DFT results

According to r2SCAN, TlPaGeO5 (space group C2/c) has an energy separation between the two highest valence bands of 0.61 eV.